DFT results

HSE06 predicts that CeTh3O8 [I-43m] has a calculated least direct gap of 3.60 eV.
r²SCAN predicts that AlCoFe6Zr4 [P-3m1, no. 164] has a largest atomic moment of 2.50 μB, a magnetisation of 0.00 T, a size of the spin polarisation at Fermi level of 0.00 % and a lead of parallel spins over the best other order of -10 meV per magnetic atom.
r²SCAN predicts that Zr3Se [P42/n] has a shear modulus of 54 GPa and a Young's modulus of 140 GPa.
r²SCAN gives TlAuSe2 [Cmcm] a density of 7.03 g/cm³ and a cohesive energy of 2.84 eV/atom.
r²SCAN predicts that HfO8Sn3 [P2/m, no. 10] has a magnetic moment of 0.00 μB per atom.
r²SCAN predicts that O8PbTh3 [I-43m, no. 217] has a formation energy of -3.31 eV per atom.
r²SCAN predicts that InPt4 [Cmmm, no. 65] has a density of 18.59 g/cm³, an energy above competing phases of -2 meV/atom, a cohesive energy of 5.37 eV/atom and a states at Fermi level of 0.75 per eV per atom.
r²SCAN predicts that Ca5Pb2O8 [Immm] has a volume of 15.3 Å³ per atom.
HSE06 gives CuIn2Pt2SbZr3 [Cm, no. 8] a calculated band gap of 0.64 eV.
r²SCAN gives Cr8K5S16 [R-3m, no. 166] a mean surface energy of the equilibrium shape of 0.25 J/m², a share of the equilibrium shape on its main form of face of 48 %, a flatness of the equilibrium shape of 2.14, an elongation of the equilibrium shape of 1 and a formation energy of a 5 nm particle of -1.035 eV per atom.
r²SCAN gives a (0001) slab of Ga2Li3N3 [P3m1, no. 156] (remark: may be polar) a surface energy of 0.93 J/m².
PBEsol gives the (0001) surface of Y2Pt4GaPb [P-3m1] (another cut) a surface energy of 1.29 J/m².
r²SCAN gives Pt4Ge3 [I-43d] a formation energy of -0.30 eV per atom.
r²SCAN predicts that CsLa2O12Th2Ti2Tl [P4mm, no. 99] has a bulk modulus of 78 GPa.
r²SCAN predicts that a (4 0 1) slab of Mg3N7Zr4 [C2/m, no. 12] has a surface energy of 1.35 J/m².
HSE06+D3 predicts that CdCl12H8N2S14W6 [R-3, no. 148] has a magnetic moment of 0.00 μB per atom.
r²SCAN+rVV10 predicts that the (001) surface of Hf3TiGe7TcF32 [Cm] has a surface energy of 0.16 J/m².
r²SCAN (on a learned potential's structures, which DFT didn't relax again where its forces were small, with any size correction from that potential's own relaxations) predicts that Li2MoO4 [Fd-3m] (ion: H, by: interstitial, directions: 1) has a migration barrier for interstitial H along the easiest path of 0.13 eV.
r²SCAN gives a (0001) slab of Hf5In3N3 [R3m, no. 160] (remark: on the first side of (0001), next to In) a barrier to splitting gaseous H2O in r2SCAN of 0.57 eV, a barrier to splitting adsorbed H2O in r2SCAN of 0.90 eV, a transition-state energy for splitting H2O in r2SCAN of 0.57 eV and an energy of H2O's fragments side by side in r2SCAN of 0.02 eV.
r²SCAN gives Bi10Cu11S23Sb2 [Pm, no. 6] a shear modulus of 21 GPa and a Young's modulus of 55 GPa.
HSE06 gives Cu2RaS4Th [P2_1, no. 4] a calculated least direct gap of 2.62 eV and a calculated band gap with spin-orbit coupling of 2.61 eV.
r²SCAN+U gives Fe2MoO12W2 [P2_1/c, no. 14] a density of 4.55 g/cm³ and an energy above competing phases of 29 meV/atom.
r²SCAN+rVV10 predicts that KBa2BiI2 [R-3m] has a volume of 45.8 Å³ per atom.
r²SCAN predicts that Zr4O6(OH)4·H2O [C2/c] has a calculated band gap of 4.37 eV.